Computed values

| crystal | symmetry | method | plasma frequency [eV] | rms Fermi velocity [×10⁵ m/s] | resistivity times mean free path [×10⁻¹⁶ Ω m²] | lowest plasma frequency [eV] | highest plasma frequency [eV] | resistivity times mean free path along best axis [×10⁻¹⁶ Ω m²] |
|---|---|---|---|---|---|---|---|---|
| Sr2AgGaN | P21/m | DFT-r2SCAN | 3.06 | 4.46 | 25.5 | 1.72 | 4.36 | 14.1 |
| RhPd4Pt5 | P4/mmm | DFT-r2SCAN | 6.31 | 3.95 | 5.91 | 5.39 | 6.73 | 5.14 |
| Ca3Pd2In9 | Immm | DFT-r2SCAN | 3.89 | 7.00 | 23.7 | 3.41 | 4.17 | 20.7 |
| Ti2CuGa | P4/mmm | DFT-r2SCAN | 4.71 | 5.05 | 11.7 | 3.72 | 5.13 | 10.0 |
| Fe5Ga2Al | I4/mmm | DFT-r2SCAN | 5.56 | 5.17 | 11.2 | 4.70 | 5.95 | 10.1 |
| Mg5Pt6Zn | Cmmm | DFT-r2SCAN | 6.74 | 11.5 | 12.9 | 6.13 | 7.61 | 9.90 |
| Au3InAl | P21/m | DFT-r2SCAN | 6.70 | 11.1 | 12.6 | 6.26 | 7.23 | 11.1 |
| Mg2ZnGa3 | Cm | DFT-r2SCAN | 5.61 | 10.5 | 17.2 | 4.76 | 6.16 | 14.1 |
| BaAgCuCl5 | C2/c | r2SCAN+U+rVV10 | 0.52 | 1.12 | 222 | 0.27 | 0.68 | 131 |
| Cr4AlSi | P4/mmm | DFT-r2SCAN | 2.17 | 2.31 | 26.1 | 1.72 | 2.36 | 22.7 |
| BaPd2Sb2 | P21/m | r2SCAN+rVV10 | 3.89 | 5.28 | 19.0 | 1.85 | 4.60 | 14.0 |
| CaAg2In2 | C2/m | DFT-r2SCAN | 5.39 | 7.96 | 14.3 | 4.88 | 6.14 | 11.8 |